Calculated properties

Calculations on tetragonal hafnium oxide with DFT-PBE (remark: doubtful) yield a mean nearest-neighbor separation of 2.081 Å.
Calculations on cubic Mn₃Ga in Fm3̄m (at the lattice parameters of Mn₃Si) with DFT-PBEsol yield a mean nearest-neighbor separation of 2.417 Å and an average distance from the Ga site to its 8 nearest neighbors of 2.417 Å.
Calculations on monoclinic zinc metagermanate in C2/c (+3.6% [001] uniaxial strain, lateral dimensions fixed) with DFT-PBE yield a mean nearest-neighbor separation of 1.836 Å, a minimum first-shell coordination distance d_min of O of 1.781 Å and a largest O–ligand distance in the first coordination shell of 2.110 Å.
With DFT-PBEsol, we obtain for rhombohedral dysprosium aluminate in R3̄c (at the lattice parameters of PrAlO₃) a mean nearest-neighbor separation of 1.981 Å and an average distance from the Dy site to its 12 nearest neighbors of 2.659 Å.